AgGa5S8 (No. 111); r2SCAN's bands fitted to HSE06's (with spin-orbit coupling); bandgap of the input band structure (HSE06 with SOC): 2.32 eV
AlBe2CuO4 (No. 164), temperature: 300; r2SCAN meta-GGA; max. principal κL (300 K, BTE, r2SCAN): 104.34 W/(m K); average LTC at 300 K excluding isotope scattering, from r2SCAN Boltzmann transport calculations: 90.74 W/(m K); four-phonon contribution to the total scattering rate of heat-carrying phonons at 300 K (BTE, r2SCAN): 5.0 %; phonon mean free path at which the normalized cumulative κL reaches 0.5 (BTE with r2SCAN, T = 300 K): 56.6 nm; BTE-calculated LTC along the a axis at 300 K using r2SCAN: 104.34 W/(m K); lattice thermal conductivity along the b axis at 300 K (BTE, r2SCAN): 104.34 W/(m K)
C4Ti5V (No. 12); r2SCAN meta-GGA; phonon-limited resistivity at 300 K along the most conductive direction (r2SCAN): 57.97 uOhm cm
Sc8O7 (P-3m1); r2SCAN meta-GGA; shear modulus: 97 GPa; Young's modulus E: 243 GPa
Zn2SnSeSCl4 (Pmm2); r2SCAN+rVV10; shear modulus: 12 GPa; Young's modulus E: 30 GPa
magnesium dimolybdate (MgMo2O7) (No. 14), temperature: 300; Boltzmann equation in r2SCAN+U; Tr(κph)/3 at 300 K from the phonon Boltzmann equation at the r2SCAN+U level: 1.07 W/(m K); κ_lat along the lowest-conductivity axis (T = 300 K, BTE, r²SCAN+U): 0.69 W/(m K); κ_lat anisotropy ratio (max/min) at 300 K from BTE calculations using r2SCAN with a Hubbard U correction: 1.92; mean phonon Γ/ω (r2SCAN+U, 300 K): 7.9 %; proportion of κ_lat carried by intermode tunnelling at 300 K calculated with r2SCAN+U: 51 %
Au2BaBi4CuLaTh (No. 9), temperature: 300, bands: hse06, carriers: holes, doping: 19; strained cells' levels (r2SCAN, without spin-orbit coupling); valence-band deformation potential: 0.8 eV
InNb6S24Ta2 (No. 12); vdW-DF-cx; net magnetic moment μ: 0.00 μB per atom